Simulation summary

| crystal | space group | theory | remark | energy of formation [eV per atom] |
|---|---|---|---|---|
| Mg4SiGe3N8 | P1 | PET-MAD-S 1.6 (machine-learned potential) | - | -0.92 |
| C2 N2 Nb3 Zr1 | Pmmm, #47 | PET-OMAD-S (machine-learned potential) | - | -1.09 |
| ordered Cd₀.₅Hg₀.₅Se | P3m1, #156 | DFT (r2SCAN) | - | -0.50 |
| Ba1 N2 Zr1 | I-42d, #122 | hybrid DFT (HSE06) | doubtful: it includes the strain energy of another functional's geometry | -1.35 |
| Fe1 Mn1 Pd1 | I4mm, #107 | RPA@PBEsol | not the ground state; doubtful: it includes the strain energy of another functional's geometry | -0.08 |
| Be1 S4 Te1 Zn4 | R3m, #160 | vdW-DF3-opt2 | - | -0.77 |
| Al5 Nb1 | Cm, #8 | r2SCAN+D3(BJ)+SOC | - | -0.17 |
| Rh1 Ru1 Sn1 Zn1 | F-43m, #216 | RPA@r2SCAN | - | -0.39 |
| Cd2 La2 N1 Sb2 | I4/mmm, #139 | DFT (r2SCAN) | - | -0.80 |
| As1 Au1 S1 | Pnma, #62 | r2SCAN+D4 | doubtful: it includes the strain energy of another functional's geometry | 0.00 |
| Au2 In1 Ni1 | P4/mmm, #123 | vdW-DF-C09 | - | -0.05 |
| Al2 C1 N1 Sc4 | P-3m1, #164 | hybrid DFT (HSE06) | doubtful: it includes the strain energy of another functional's geometry | -0.90 |
| As1 B6 N2 P2 Sb1 | P1, #1 | DFT-LDA | doubtful: it includes the strain energy of another functional's geometry | -0.24 |
| Ag2 Au1 Te4 Ti1 Tl1 | P-42m, #111 | MACE-MPA-0 (machine-learned potential) | - | -0.30 |
| Hf2 Nb5 S12 Ta1 | P1, #1 | PET-MAD-S 1.6 (machine-learned potential) | - | -1.32 |
| Ga1 Hf2 N1 | R3m, #160 | SCAN | - | -1.24 |
| C1 N4 Ta2 Ti3 | P3m1, #156 | DFT (r2SCAN) | - | -1.25 |
| Co1 Ni2 Y3 | P4/mmm, #123 | DFT (r2SCAN) | - | -0.27 |
| As1 Cl1 Se1 | P2₁/m, #11 | r2SCAN+D3(BJ) | - | -0.42 |
| F4 O2 Rb2 Se1 | I4/mmm, #139 | SevenNet-0 (machine-learned potential) | - | -1.88 |
| As1 Ga3 In2 P4 | R3m, #160 | WC | doubtful: it includes the strain energy of another functional's geometry | -0.26 |
| Al2 Ni1 Pt1 | P4/mmm, #123 | optPBE-vdW | - | -0.78 |
| Ti6Mo2Cu3Ni | I4mm | DFT (r2SCAN) | - | -0.14 |
| Sr3BeN2O | P4/mmm | DFT-LDA | doubtful: it includes the strain energy of another functional's geometry | -1.60 |